At the HISS level, an O DB (two Hf backbonds) + H near the a-HfO₂/ML-MoS₂ interface (d_int = 1.5 Å (in a-HfO₂, from interface #2)) (remark: one site in one model; a lower structure may be missing; not checked against measurements) shows a passivation energy relative to molecular H₂, E_F at mid-gap of single-layer MoS₂, negative when exothermic of -2.43 eV.
According to rev-vdW-DF2//r²SCAN+rVV10, the removal of one surface atom as AgH(g) on Ag(111) surface carrying 3.5 adsorbed hydrogen atoms per nm², with no termination before adsorption (in-plane supercell area: 0.86 nm2) (remark: not checked against measurements; an upper bound) has a removal energy at the easiest site found, with any ligands taken from the surface of 2.99 eV.
At the HSE06-D3(BJ)//r²SCAN+rVV10 level, the etch step H(g) → H (on the site's neighbour Si), with the surface's Si-Si parted (the first reaction of H• near the Ge-Si back bond of (*Ge)(*Si)(*SiCl)GeCl) on Cl-terminated Si₀.₅Ge₀.₅(100)-(2×1) with one Cl per dimer atom (near the site: one Si that starts bonded to Si at 2.35, Si at 2.37, Si at 2.38 and Ge at 2.41 Å, 1.22 nm² cell) (remark: its k-points omit Γ, so the gap may be too wide; one random arrangement of the alloy) shows a computed thin-slab energy gap before the reaction step, taking surface states into account of 1.89 eV, a position of the slab's highest filled level prior to reaction, with the vacuum level set to zero of -6.59 eV, a LUMO level of the slab before the etch step (E_vac = 0) of -4.70 eV and a computed electronic band gap of the product-adsorbed thin slab, with surface states included of 1.05 eV.
At the DD-PBE0 on HSE06 geometries level, Sc on Y's site in cubic Y2O3 (space group Ia-3) (charge +1, spin 1/2, on the Y site with 6 O at a mean 2.28 Å, about C1 symmetry, nucleus: O with 4 Y at 2.22 to 2.40 Å, 2.88 Å from the atom with the most spin) shows a ¹⁷O isotropic hyperfine coupling constant of -13.0 MHz, an A_dip(¹⁷O) (A∥ = A_iso + 2A_dip) of -13.3 MHz, an eQV_zz/h at the ¹⁷O nucleus of -1.46 MHz and a spin density integrated over the atom's Voronoi cell of 0.077 electrons.